Computed values

AlAsIn2P2 (P2) / r²SCAN+rVV10 / volume 24.4 Å³ per atom
BeSnN2 (I-42d) / r²SCAN+rVV10 / volume 10.9 Å³ per atom
C2CaFe (Amm2), spins: c / HSE06 with spin-orbit coupling, spins along c / band gap by HSE06 with spin-orbit coupling 0.63 eV / inversion energy by HSE06 (negative if inverted) 1.28 eV
Ag2Nb2S5 (P21/m) / r²SCAN+rVV10 / volume 18.8 Å³ per atom
Ba2MgIrO6 (Fm-3m) / r2SCAN meta-GGA / bulk modulus 134 GPa
Al4Cu2Fe3Zn (Pmmm) / r2SCAN meta-GGA / net magnetic moment 0.00 μB per atom
Fe4PdRu7Sn4 (P-43m) / r2SCAN meta-GGA / volume 14.9 Å³ per atom
Nb6Si (Cmcm) / r2SCAN meta-GGA / computed band gap 0.00 eV
Ba2HfNbTe6 (P2/m) / r2SCAN meta-GGA / net magnetic moment 0.00 μB per atom
OSn2 (C2) / r²SCAN+rVV10 / formation energy -0.94 eV per atom
FeLiN2Sr2 (P42/mnm) / r2SCAN meta-GGA / volume 18.2 Å³ per atom
(11-21)-oriented Ba5Sb3 surface (P63/mcm) / r²SCAN+rVV10 / surface energy 0.62 J/m²
PbBiIrSe4Br (C2/m), no spin / r²SCAN+rVV10 / formation energy -0.29 eV per atom
MnMoO6Y2 (P21/c) / r²SCAN+U / shear modulus 62 GPa / Young's modulus 166 GPa
AsCdSn (R-3m) / r²SCAN+rVV10 / formation energy -0.10 eV per atom
Ga5NiSiSr2 (Pmmm) / r2SCAN meta-GGA / density 5.63 g/cm³ / energy above competing phases 42 meV/atom / cohesive energy 3.51 eV/atom / states at Fermi level 0.35 per eV per atom
Ag2MgW (P2/m) / r2SCAN meta-GGA / formation energy -0.05 eV per atom
Ca2HMn2P3 (Cmcm) / r2SCAN meta-GGA / formation energy -0.92 eV per atom
FeGa6Ni4 (Immm) / r2SCAN meta-GGA / largest atomic moment 1.86 μB / magnetisation 0.00 T / size of the spin polarisation at Fermi level 0.00 % / lead of parallel spins over the best other order -82 meV per magnetic atom
CrO4Zr (I41md) / r2SCAN meta-GGA / formation energy -2.81 eV per atom
Cr3O4 (I41/amd) / r²SCAN+U / shear modulus 72 GPa / Young's modulus 190 GPa
Ra3Fe4O9 (Im-3) / r²SCAN+U / shear modulus 29 GPa / Young's modulus 78 GPa
AlBiV3 (R-3m) / r²SCAN+rVV10 (remark: the magnetic order is undecided) / net magnetic moment 0.00 μB per atom
Mo3BN5 (Cm) / r2SCAN meta-GGA / formation energy -0.66 eV per atom